Calculated properties

At the PBEsol level, a neutral vacancy on the silicon sublattice (next to 3 Pd, 2 Si and 4 Ti) in TiPdSi₂ (Pmc2₁, #26) (32-atom cell) shows an average DOS within approximately ±0.4 eV of the Fermi level of 0.555 states/eV per atom.
At the PBEsol level, Si3C2Ge (P21) shows an average DOS within approximately ±0.4 eV of the Fermi level of 0.176 states/eV per atom.
At the LDA level, P (Cmce) shows an average DOS within approximately ±0.4 eV of the Fermi level of 0.090 states/eV per atom.
According to r2SCAN, a neutral Y-on-Al antisite in Y2AlSi2 (C2/m) (under +1.5% of biaxial strain in the (001) plane, 35-atom cell) has an average DOS within approximately ±0.4 eV of the Fermi level of 0.414 states/eV per atom.